r2SCAN+rVV10 predicts that monoclinic ZrO2, space group P21/c, doped with calcium (6.25% of cation sites) and containing 3.12% compensating oxygen vacancies (on a (111) polar-phase template at +2% epitaxial strain, in its own energetically favored orientation, one Zr30Ca2O62 quasirandom configuration) has an effective coordination number of Ca of 5.8, a mean bond length of Ca of 2.271 Å, an effective coordination number of Zr of 6.5, a mean bond length of Zr of 2.135 Å, an effective coordination number of O of 3.3 and a mean bond length of O of 2.138 Å.

r2SCAN+rVV10 predicts that P42/nmc tetragonal Hf0.5Zr0.5O2, Ca on 3.12% of cation sites, compensating O vacancies on 1.56% of O sites (on a (111) polar-phase template at +1% epitaxial strain, in its own energetically favored orientation, one Zr16Hf15CaO63 quasirandom configuration) has an effective coordination number of Ca of 6.7, a mean bond length of Ca of 2.325 Å, an effective coordination number of Hf of 6.4, a mean bond length of Hf of 2.127 Å, an effective coordination number of Zr of 6.6 and a mean bond length of Zr of 2.150 Å.

r2SCAN+rVV10 gives tetragonal (P42/nmc) ZrO2 with Ca on 3.12% of the cation sites and compensating vacancies on 1.56% of the O sites (clamped to the polar phase's (001) plane at 0% biaxial strain, in its own lowest orientation, one quasi-random Zr31CaO63 cell) an effective coordination number of Ca of 6.6, a mean bond length of Ca of 2.325 Å, an effective coordination number of Zr of 6.4, a mean bond length of Zr of 2.147 Å, an effective coordination number of O of 3.2 and a mean bond length of O of 2.150 Å.

r2SCAN+rVV10 gives monoclinic HfO2, space group P21/c, doped with calcium (3.12% of cation sites) and containing 1.56% compensating oxygen vacancies (on a (001) polar-phase template at +1% epitaxial strain, in its own energetically favored orientation, one Hf31CaO63 quasirandom configuration) an effective coordination number of Ca of 5.9, a mean bond length of Ca of 2.276 Å, an effective coordination number of Hf of 6.7, a mean bond length of Hf of 2.130 Å, an effective coordination number of O of 3.4 and a mean bond length of O of 2.133 Å.

r2SCAN+rVV10 gives monoclinic (P21/c) HfO2 with Ca on 6.25% of the cation sites and Mo on 6.25% of the cation sites (stress-free, one quasi-random Hf28Ca2Mo2O64 cell) an effective coordination number of Ca of 6.6, a mean bond length of Ca of 2.277 Å, an effective coordination number of Hf of 6.6, a mean bond length of Hf of 2.123 Å, an effective coordination number of Mo of 6.1 and a mean bond length of Mo of 1.962 Å.

r2SCAN+rVV10 predicts that Al0.67Sc0.33N (wurtzite), Ca content 8.33% and Si content 8.33% of cation sites (σ = 0, single SQS configuration, Al24Sc16Si4Ca4N48) has an effective coordination number of Ca of 4.0, a mean bond length of Ca of 2.257 Å, an effective coordination number of N of 3.5 and a mean bond length of N of 1.937 Å.

r2SCAN+rVV10 predicts that Ca-substituted rutile TiO2 (8-f.u. supercell, 1 Ca_Ti, 1 oxygen vacancy) (minimum-energy configuration among those examined, no residual stress, sp. gr. Cm) (remark: not checked against measurements) has an effective coordination number of Ca of 5.9, a largest displacement of Ca from its ideal site of 0.19 Å and a largest displacement of O from its ideal site of 0.40 Å.

r2SCAN+rVV10 gives polar orthorhombic (Pca21) Hf0.5Zr0.5O2 with Ca on 6.25% of the cation sites and compensating vacancies on 3.12% of the O sites ((001)-oriented film at -2% biaxial strain, single Hf15Zr15Ca2O62 special quasirandom structure) an effective coordination number of Ca of 5.8, a mean bond length of Ca of 2.289 Å, an effective coordination number of Hf of 6.6, a mean bond length of Hf of 2.110 Å, an effective coordination number of Zr of 6.6 and a mean bond length of Zr of 2.125 Å.